At the DFT-r2SCAN level, P at the fcc Cu Σ7 (321)[-111] symmetric tilt GB (replacing Cu at the most compressed boundary site, coverage of one solute atom per 0.96 nm²) (remark: this method missed its lab check) shows a segregation energy from a substitutional site in bulk Cu (negative if bound) of -0.90 eV.